compound & system & method & remark & result \\
\hline
dissociation step *Al(CH$_3$)Cl → *AlCl + *CH$_3$ on the (111) facet of Ni & - & r²SCAN+rVV10//rev-vdW-DF2 & the same calculation in rev-vdW-DF2 missed its lab check & activation barrier from the adsorbed reactant 0.39 eV \\
amorphous Al$_2$O$_3$ surface with an OH density of 7.2 nm⁻² & reaction MoF6 → MoF5* + F* at a full inhibitor layer of butylphosphonic acid (bound by BuPO3H2 + OH* → PC4H10O3* + H2O; 5.4 per nm²), lateral cell area 1.11 nm², under 10 Pa of gas & transition-state theory on optB88-vdW//r²SCAN+rVV10 & not checked against measurements; from a constrained structure, not a true saddle; one patch of a glass that a learned potential made; the reference layer relaxed to a lower form; the slab has a lower form; with estimated vibrations & log10 of the rate constant of the reaction from the adsorbed state in s⁻¹ (400 °C) -34.6 \\
bare Ru(0001) & O atom (in O3Ru; bonded to Ru, and to Ru of the surface) of the adsorbed product of the step RuO4 → RuO3* + O*, coverage 0.99 per nm² & RPBE ΔSCF on r²SCAN+rVV10 geometries & not checked against measurements; the product may have lower forms & core-level O 1s binding-energy shift (relative to O bonded to Ru in gaseous RuO4, after adding the adsorbate-free surface's work function) -4.78 eV \\
Hf$_{0.5}$Zr$_{0.5}$O$_2$, antipolar o-phase (Pbca), Y on 6.25% of cation sites, 1.56% of O sites vacant for charge compensation and another 3.12% of O sites vacant without compensation & zero pressure, one Hf$_{15}$Zr$_{15}$Y$_2$O$_{61}$ SQS & HSE06 on r²SCAN+rVV10 geometries & not checked against measurements & highest filled level relative to the polar Pca21 phase's (aligned at the anions) 0.26 eV; lowest empty level relative to the polar Pca21 phase's (aligned at the anions) -0.32 eV \\